Calculated properties

BeAl2O4 (space group Pnma) / PBE0 / net magnetic moment μ: 0.00 μB/atom